Calculations on the D024 ThPd3 (0001) surface (sites: 2) with RPA, on RPBE's structures yield an adsorption energy of H in the RPA of -0.50 eV, an adsorption energy of CO in the RPA of -0.45 eV and an adsorption energy of H less that of CO in the RPA of -0.04 eV.
Calculations on the Co3Pd (0 0 1) surface (space group P4/nmm) (sites: 1) with RPA, on RPBE's structures yield an adsorption energy of H in the RPA of -0.23 eV.
With RPA, on RPBE's structures, we obtain for the Ta3Au2N2 (0001) surface (space group P63/mmc) (sites: 1) an adsorption energy of H in the RPA of -0.15 eV.
With RPA, on RPBE's structures, we obtain for the (001) surface of Pt3Ga2Si4 (space group P4/mbm) an adsorption energy of H in the RPA of 0.10 eV, an adsorption energy of CO in the RPA of -0.73 eV and an adsorption energy of H less that of CO in the RPA of 0.83 eV.
Calculations on the Au2GeP3 (1 0 0) surface (space group P2/c) (sites: 1) with RPA, on RPBE's structures yield an adsorption energy of H in the RPA of -0.40 eV, an adsorption energy of Cl in the RPA of -0.42 eV and an adsorption energy of H less that of Cl in the RPA of 0.02 eV.
With RPA, on RPBE's structures, we obtain for the (010) surface of Na4CaMgPd4 (space group Cmmm) (sites: 2) an adsorption energy of H in the RPA of -0.13 eV, an adsorption energy of CO in the RPA of 0.00 eV and an adsorption energy of H less that of CO in the RPA of -0.14 eV.
With RPA, on RPBE's structures, we obtain for the Ag2CuSbSe4 (0 0 1) surface (space group I-42m) (sites: 1) (remark: relaxed again to a volume 10% larger than its try's) an adsorption energy of H in the RPA of 0.13 eV.
With RPA, on RPBE's structures, we obtain for the α-manganese arsenide (10-10) surface (space group P63/mmc) (sites: 1) an adsorption energy of H in the RPA of 0.01 eV, an adsorption energy of CO in the RPA of 0.06 eV and an adsorption energy of H less that of CO in the RPA of -0.05 eV.